First-principles data

formula	symmetry	system	functional	remark	result
InGaZnO4 (amorphous, low density, 4.75 g/cm³)	-	Ga atom (bonded to 4 O; 3.70 Å from the defect) at an O vacancy (charge +2; the missing O was bonded to 1 In and 2 Zn; nearest metals In at 2.3 Å, Zn at 2.5 Å, Zn at 2.8 Å, Ga at 3.2 Å and Ga at 3.4 Å)	r2SCAN meta-GGA	not checked against measurements; a learned potential made the glass; without the cell's charged background, about 0.2 eV higher per unit of positive charge; with the core hole its sign may differ	initial-state Ga 1s binding-energy shift (relative to its element's mean in the defect-free film) 0.09 eV; initial-state Ga 1s binding-energy shift (relative to the same atom without the defect) 0.21 eV
cleavage of iodine from surface-bound SiI3OH, with SiI2OH and I both staying adsorbed, on tetragonal MoSi2(112) terminated by silicon	-	-	optB88-vdW//rev-vdW-DF2	not checked against measurements	reaction energy (each species adsorbed separately) -1.48 eV
amorphous oxide of Ga and Zn in the atomic ratio 2:1	-	Ga atom (neighbours O at 1.78, 1.81 and 1.83 Å; nearest metal Zn at 3.01 Å; 1.86 Å from the defect) at an O vacancy (charge +1; the missing O was bonded to 3 Ga; nearest metals Ga at 1.6 Å, Ga at 1.9 Å, Ga at 2.2 Å, Zn at 3.4 Å and Ga at 3.5 Å)	LAK on r²SCAN geometries	a learned potential made the glass; this form is never the stable one in HSE06	net s spin on the atom (in its PAW sphere) 0.010 electrons; net p spin on the atom (in its PAW sphere) 0.031 electrons; net d spin on the atom (in its PAW sphere) 0.013 electrons
amorphous phase of In-Ga-Zn-O with 5:1:6 cation stoichiometry	-	O vacancy (charge +1; the missing O was bonded to 1 In and 3 Zn; nearest metals Zn at 1.8 Å, In at 2.0 Å, Zn at 2.5 Å, Zn at 2.8 Å and Zn at 3.7 Å)	HSE06 on r²SCAN geometries	not checked against measurements; a learned potential made the glass; it may ionize in a larger cell; this form is never the stable one in HSE06	standard deviation of the whole ESR pattern from In, Ga and H hyperfine splittings 301.4 mT; standard deviation of the whole ESR pattern from In, Ga and H hyperfine splittings (without the nucleus that adds most) 9.4 mT; participation ratio of the spin (as a share of a cell of about 160 atoms) 0.038
the reaction MoOCl3* + B* → MoOCl2* + BCl* on Mo(110)	-	-	rev-vdW-DF2	this method puts whole depositions too far uphill	reaction energy (each species adsorbed separately) 0.35 eV
a Si dangling bond (backed by three O) near the interface of nitrided SiO2 on Si(110)	-	6.1 Å into the amorphous SiO2 from interface 1	TASK	one site in one model; the same calculation in HSE06 missed its lab check	transition level above valence band of Si (+1/0) 0.00 eV
cubic Laves phase Al2Lu	Fd-3m, cubic	r2SCAN-relaxed structure	r²SCAN + SOC	-	ballistic conductance per area (across the (001) plane) 0.510 ×10¹⁵ S/m²; ballistic conductance per area (across the (110) plane) 0.527 ×10¹⁵ S/m²; ballistic conductance per area (across the (111) plane) 0.535 ×10¹⁵ S/m²
c-silicon	-	vacancy (Va_Si), charge +1, spin 1/2, about D2d symmetry, nucleus: Si with 4 Si at 2.35 to 2.41 Å, 3.95 Å from the atom with the most spin, mean of 4 alike	PBEsol on HSE06 geometries	the ground state is unsure; may not be the lowest state of this charge; not fully relaxed; not the lowest state that a search found; the isotropic part lacks core polarization	isotropic ²⁹Si hyperfine coupling a -4.60 MHz; axial ²⁹Si hyperfine coupling b (A∥ = a + 2b) -0.99 MHz
aqueous equilibrium [CrO3F]⁻ + HF ⇌ [CrO2F2(OH)]⁻	-	-	ωB97M-V/SMD//B3LYP-D4 with no outer waters	not checked against measurements, and ωB97M-V/SMD's mean absolute error on binding constants is 8.1 log units	log10 of the equilibrium constant at 25 °C -11.5; standard Gibbs energy of reaction at 25 °C 65.7 kJ/mol
a-Ga2O3	-	O atom (bonded to 3 Ga at 1.86 to 1.89 Å) (the 2nd highest in coupling of 3 such), quenched structure 1, no defects	r2SCAN meta-GGA	such values missed their lab check; a learned potential made the glass	quadrupole coupling C_Q of ¹⁷O 5.97 MHz; field-gradient asymmetry η 0.37
Al(NMe2)3 adsorbed on amorphous SiO2 with 4.1 OH per nm²	-	coverage 0.69 per nm², intact	r²SCAN+rVV10	one small patch, and a learned potential made the glass; the surface is metastable, as it has a lower form; at best metastable, as a reacted form is lower in r2SCAN+rVV10	deformation energy of the surface 1.99 eV; deformation energy of the adsorbate 1.28 eV; interaction energy of the deformed adsorbate and surface -4.84 eV; nonlocal dispersion term of the adsorption energy -0.72 eV
[Ce(H2O)8]³⁺(aq) + Cl⁻(aq) ⇌ [CeCl(H2O)7]²⁺(aq) + H2O	-	-	PBE0-D3(BJ)/SMD//B3LYP-D4 with 12 explicit outer waters	the same calculation in ωB97M-V/SMD missed its lab check; the method's mean absolute error on like measurements is 2.2 log units	log10 of the binding constant at 25 °C -2.3
layer of (100)-oriented o-Hf0.5Zr0.5O2 with an amorphous SiO2 underlayer	-	O atom (bonded to 1 Si at 1.61 Å and 1 Zr at 2.06 Å with an angle of 122°; 2.5 Å from the defect's centre; 0.5 Å into the amorphous SiO2 from the interface) at an O vacancy (charge -2; 1.8 Å into the orthorhombic Hf0.5Zr0.5O2 from the interface) in a stack	HSE06 ΔSCF	atoms' shifts narrowly missed their lab check; one small model of the interface; the alloy is an ordered stand-in; includes this model's interface dipole	core-level O 1s binding-energy shift (relative to the mean line inside the orthorhombic Hf0.5Zr0.5O2 without the defect) -0.95 eV
unsupported (111) nanosheet comprising 5 cationic layers of m-ZrO2 (P21/c)	-	4 × (O → NH) per face per cell, cell area 49 Å²	r²SCAN+rVV10	not checked against measurements	spacing between cation layers 1 and 2 (counted from the surface, mean of both faces) 2.805 Å; spacing between cation layers 2 and 3 (counted from the surface, mean of both faces) 2.840 Å
reactant complex of the gas-phase oxidative addition Rh(C2H4)(acac) + SiH2Cl2 → RhH(SiHCl2)(C2H4)(acac)	-	singlet; acac: acetylacetonate	ωB97X-D3(BJ)	-	entropy at 298 K and 1 bar relative to the separated reactants -175.1 J/(mol K); Rh-Cl distance (additional bond between the two reactants) 2.36 Å; Rh-Cl Mayer bond order (additional bond between the two reactants) 0.46; O-Si distance (additional bond between the two reactants) 2.17 Å; O-Si Mayer bond order (additional bond between the two reactants) 0.28; total Hirshfeld charge on the first reactant's atoms 0.04 e
a-In2O3	-	In atom (bonded to 6 O at 2.11 to 2.25 Å) (the higher in coupling of 2 such), quenched structure 4, no defects	LAK on r²SCAN geometries	such values missed their lab check, which had only other elements; a learned potential made the glass	quadrupole coupling C_Q of ¹¹⁵In 178 MHz
a-HfO2 (6.7 OH/nm²)	-	reaction OH* + PhSH → SPh* + H2O (PhSH = benzenethiol), surface cell area 1.19 nm², p = 10 Pa	transition-state theory on ωB97M-V//r²SCAN+rVV10	r2SCAN+rVV10 missed its lab check on sticking probabilities; an approximate top, which may be no true saddle; one patch of a glass that a learned potential made; with estimated vibrations	log10 of the rate constant of the reaction from the adsorbed state in s⁻¹ (250 °C) 10.8
HBr-adsorbed AlN(10-10) (surface density 9.7 HBr nm⁻², no preadsorbed species)	-	cell area 0.93 nm²	HSE06//r²SCAN+rVV10	a rebuilt layer, which a real surface needn't reach	shift of the vacuum level from the unmodified surface (against the potential deep in the slab) 2.92 eV
Mg-doped rutile TiO2 with 1 Mg replacing Ti and 1 O vacancy per 16 formula units	-	minimum-energy configuration among those examined, no residual stress, sp. gr. Cm, rutile parent-cell axes (a ≤ b)	r²SCAN+rVV10	not checked against measurements; the cell is polar, so this may be a frozen ferroelectric's response; undoped rutile TiO2 comes out much too soft; includes local shifts around the defects	ionic polarization from formal charges 8.8 μC/cm²
aqueous conversion of C5H9NO4 (singlet, protonated at amine N and carboxyl O) to C5H9NO4 (singlet, closed by a hydrogen bond from an acidic OH to another of its oxygens, protonated at amine N and carboxyl O)	-	ligand, in any protonation state: L-glutamate	PBE0-D3(BJ)/SMD//B3LYP-D4 with no outer waters	not checked against measurements	standard Gibbs energy change at 25 °C -8.2 kJ/mol
CH3O(ads) on NiSi(111), mixed Ni–Si termination	-	A = 1.16 nm²	rev-vdW-DF2	-	work function (5.2 per nm²) 3.89 eV; mean Bader charge per adsorbate (5.2 per nm²) -0.81 e; work function (7.8 per nm²) 3.40 eV; mean Bader charge per adsorbate (7.8 per nm²) -0.81 e
SiHBr* → SiBr* + H* on the Si-terminated TaSi2(10-12) surface	-	-	rev-vdW-DF2	-	Si-H distance in the transition state (breaking bond) 1.98 Å; magnitude of the transition state's imaginary frequency (rigid slab) 346 cm-1; net Bader charge on the adsorbate in the transition state -0.52 e; zero-point correction to the forward barrier -0.06 eV
amorphous InGaZn4O7 with an amorphous Al2O3 overlayer	-	O atom (bonded to 1 H at 0.98 Å and 2 Al at 1.82 to 1.91 Å; bonded to the added H; 1.8 Å into the amorphous Al2O3 from the interface) at an O vacancy with added 2 H (charge +4; 1.6 Å into the amorphous Al2O3 from the interface) in a stack	HSE06 hybrid DFT	one small model of the interface; includes a wider rearrangement of the stack; atoms move off their sites; the passivant doesn't stay bonded at the defect	intrinsic-atomic-orbital (IAO) charge of O (ground state) -0.78 e
clean TiN(100)	-	reaction [C5H7O2]* + Hf(NMe2)4 → NMe2* + [C5H7O2]Hf(NMe2)3* (Hf(NMe2)4 = tetrakis(dimethylamido)hafnium) at a full inhibitor layer of acetylacetone (enol) (bound by Hacac → C5H7O2* + ½ H2; 3.4 per nm²), surface cell area 1.78 nm², p = 10 Pa	transition-state theory on r²SCAN+rVV10	not checked against measurements; from a constrained structure, not a true saddle; its electronic state is in doubt; with estimated vibrations	Arrhenius activation energy of the reaction from the adsorbed state (250 °C) 3.52 eV; log10 of the prefactor of the reaction from the adsorbed state in s⁻¹ (250 °C) 7.8; log10 of the rate constant of the reaction from the adsorbed state in s⁻¹ (250 °C) -26.1
CoSi2(111) surface reaction CHC(CH)N* → CHCCH* + N* (Si-terminated slab, 16.1 at./nm² of preadsorbed Si)	-	A = 1.12 nm²	optB88-vdW//rev-vdW-DF2	the same calculation in rev-vdW-DF2 missed its lab check on clean surfaces' barriers	activation barrier from the adsorbed reactant 0.90 eV; energy of the transition state less that on the clean surface, both relative to the gas 0.52 eV
α-titanium	P63/mmc, hexagonal	N diffusing interstitially, path: the lowest for long-range travel	DFT (PBEsol)	this method missed its lab check	lowest principal value of the saddle's elastic dipole less the ground state's orientation average (positive if it expands the crystal) -5.1 eV; middle principal value of the saddle's elastic dipole less the ground state's orientation average (positive if it expands the crystal) -1.5 eV; highest principal value of the saddle's elastic dipole less the ground state's orientation average (positive if it expands the crystal) 7.6 eV
the reaction CH3C(CH2)CH3* → CH3C(CH2)CH2* + H* on Al-terminated θ-CuAl2(001)	-	-	optB88-vdW//rev-vdW-DF2	the same calculation in rev-vdW-DF2 missed its lab check	activation barrier from the adsorbed reactant 1.19 eV; energy of the transition state relative to the gas-phase reactant 0.15 eV
gas-phase ligand exchange Ru(CH3)Cp(CO)2 + AlH3 → RuH(CH3)(CO)2 + AlH2Cp	-	-	ωB97X-D3(BJ)	-	transition-state entropy at 298 K and 1 bar (relative to the separated reactants, singlet path, step 2 of 2) -139.3 J/(mol K); zero-point contribution to the transition-state enthalpy (relative to the separated reactants, singlet path, step 2 of 2) 8.1 kJ/mol
one Cr atom on free-standing monolayer 1H-MoS2 with three empty S columns about one ring	-	-	HSE06+rVV10 on r²SCAN+rVV10 geometries	the same calculation in r2SCAN+rVV10 missed its lab check	binding energy (at its deepest site, against the free atom, positive if bound) 3.20 eV; energy relative to the free atom (at the transition state for passing through) -1.35 eV; energy relative to an adatom on the pristine sheet (at its deepest site) -1.98 eV; energy relative to an adatom on the pristine sheet (at the transition state for passing through) -0.14 eV
PdCd	P4/mmm	(101) top surface, current along [010], single crystal with fully diffuse surfaces	r²SCAN + a Boltzmann size-effect model	not checked against measurements; its bulk resistivity comes from a calculation that missed its lab check	square-wire resistivity at 295 K (5 nm wide) 45.2 μΩ cm; square-wire resistivity at 295 K (10 nm wide) 24.9 μΩ cm; square-wire resistivity at 295 K (20 nm wide) 14.5 μΩ cm
O2(ads) on clean Rh(111)	-	intact molecule, surface coverage 1.01 nm^-2	rev-vdW-DF2	-	shortest bond from adsorbate O to surface Rh 1.97 Å
amorphous phase of In-Ga-Zn-O with 4:1:1 cation stoichiometry	-	O vacancy holding one H (charge 0; with one electron trapped on metals)	LAK on r²SCAN geometries	not checked against measurements; a learned potential made the glass; such forms are almost never the stable ones; most sites may ionize in a larger cell; some sites aren't minima in HSE06; some sites ionize in HSE06	standard deviation of the whole ESR pattern from In, Ga and H hyperfine splittings (mean over 7 sites) 225.5 mT; standard deviation of the whole ESR pattern from In, Ga and H hyperfine splittings (lowest of 7 sites) 81.6 mT; standard deviation of the whole ESR pattern from In, Ga and H hyperfine splittings (highest of 7 sites) 502.7 mT; scatter (1σ) of the standard deviation of the whole ESR pattern from In, Ga and H hyperfine splittings (over 7 sites) 156.4 mT